We ran r2SCAN+U shifted to the HSE06 gap on Tl₂CaFeF₆ (I4/mmm) and found that its computed E_onset − Eg is 2.68 eV, its photon energy at which the direct absorption coefficient reaches 10 μm⁻¹ is 5.44 eV, its direct optical absorption coefficient α at λ = 589 nm is 0.00 per μm and its ideal solar cell efficiency η (thickness L = 0.5 μm, direct absorption) is 0.3 %.

We ran r2SCAN on Ni₈Ga (I4/mmm) and found that its G is 95.1 GPa, its Young's modulus is 248 GPa, its Poisson's ratio is 0.30, its calculated density is 9.26 g/cm^3, its bulk modulus is 211 GPa and its elastic anisotropy index Aᵁ is 0.97.

We ran r2SCAN on Hf₂Rh₃Al (P3̄m1) and found that its interband imaginary permittivity ε″ at 0.5 eV is 104, its interband imaginary permittivity ε″ at 0.75 eV is 46, its interband imaginary permittivity ε″ at 1 eV is 26, its interband imaginary permittivity ε″ at 1.25 eV is 22, its interband imaginary permittivity ε″ at 1.5 eV is 20 and its interband imaginary permittivity ε″ at 2 eV is 14.

When VCrB₃ (Cmcm) is calculated with r2SCAN, the principal EFG component Vzz at the V site is 1.58 ×10²¹ V/m², the quadrupole asymmetry parameter for vanadium is 0.21, the modulus of the vanadium nuclear quadrupole coupling e²Qq/h is 1.98 MHz, the highest nuclear quadrupole resonance frequency of vanadium is 0.423 MHz, the principal EFG component Vzz at the Cr site is -1.87 ×10²¹ V/m² and the quadrupole asymmetry parameter for chromium is 0.60.

When Ca₃Au₈Sb₃ (C2/m) is calculated with r2SCAN, the E_form is -0.54 eV per atom.

We ran r2SCAN on Mn₂Fe₄Ga₂C (P4/mmm) and found that its mean atomic volume is 12.1 A^3/atom.

When URhIn₅ (P4/mmm) is calculated with r2SCAN, the occupation n_5s per In atom is 1.0, the EF-referenced center of mass of the occupied In 5s partial DOS is -5.83 eV, the occupation n_5p per In atom is 1.9 and the EF-referenced center of mass of the occupied In 5p partial DOS is -3.22 eV.

When K₃Sr₂UO₆ (C2/m) is calculated with r2SCAN+U, the total magnetic moment per atom is 0.08 Bohr magnetons per atom.